We ran HSE06 on r²SCAN+rVV10 geometries on a 180° ferroelectric domain wall lying in the (21-30) plane of wurtzite Al0.750Y0.250N (IDB*-type boundary kinked every 2½ cells, advancing by displacement of its kinks, a single 216-site random arrangement) (remark: not checked against measurements; a lower form on the path isn't counted) and found that its domain-wall energy is 209 mJ/m².